Calculated properties

crystal; symmetry; case; functional; remark; result
pristine CoO(100) surface; -; top Co atom (originally bonded to 5 O) carrying 1 CF3COO (the surface has 1 H on its O atoms), 1.42 nm² cell; r2SCAN+rVV10; -; "Bader charge of the Co atom 1.34 e; Σq_Bader over the ligands -0.84 e; outward shift of the Co atom 0.10 Å; shortest bond length between the Co atom and the surface 2.05 Å; number of bonds anchoring the cobalt atom to the surface that remain 4"
Al-terminated RuAl(100) slab with one H atom substituted for Al in its uppermost atomic plane; -; H sits at the side of the vacancy, whose formation is included; r2SCAN+rVV10 on rescaled rev-vdW-DF2 geometries; the same calculation in rev-vdW-DF2 missed its lab check on pure metals; "energy to substitute H for Al, with H from ½ H2(g) and Al returned to Al(s) 1.96 eV; seg. energy (ref. like site at depth 5.8 Å, negative favors this site) -2.29 eV"
zinc-blende SiC; -; substitutional Rh on the Si site (RhSi), 3C polytype, charge -1, spin 1, about Cs symmetry, nucleus: C with 3 Si at 1.84 to 1.87 Å and 1 Rh at 2.02 Å, 2.02 Å from the atom with the most spin, the higher in isotropic coupling's size of 2 such; HSE06; the ground state is unsure; "smallest-magnitude principal value of the ¹³C hyperfine tensor -0.39 MHz; ¹³C hyperfine principal value A_2 (intermediate in magnitude) -2.96 MHz; ¹³C hyperfine principal value A_zz (largest in magnitude) 13.0 MHz; core spin-polarisation contribution to the ¹³C Fermi contact term -5.78 MHz"
TiN; #225; type-B close-packed step edge with a triangular microfacet on the Ti-terminated (111) face, unreconstructed, one layer high, from the vicinal (331) surface with terraces 6.0 Å wide, second lowest-energy edge termination in PBEsol at midway chemical potentials, whose least coordinated atom is Ti with 2 neighbours, with 0.33 fewer N atoms per period than the crystal and its terraces would have, for the Ti atom with 3 neighbours within 2.53 Å; PBEsol; -; "displacement u_⊥ from the bulk lattice site (normal to the vicinal plane, positive outwards) -0.04 Å; mean bond-length relaxation (d − d_bulk)/d_bulk -2.9 %; occupied d-band center relative to the Fermi level -2.41 eV"